DFT results

Calculations on a substrate-free ZrO₂ film 6 cation layers thick, cut parallel to the (001) plane of the monoclinic P21/c crystal (2×1 in-plane supercell, bare slab, 1 Ta replacing Zr plus 1 N replacing O in a 54 Å² cell, dopants one cation layer below the surface) with r2SCAN+rVV10 (remark: not checked against measurements) yield a mean effective coordination number of Ta of 5.0, a mean bond length of Ta of 1.966 Å, a mean Bader charge of Ta of 2.82 e, a mean number of cations bound to N of 3, a mean bond length of N of 2.070 Å and a mean Bader charge of N of -1.59 e.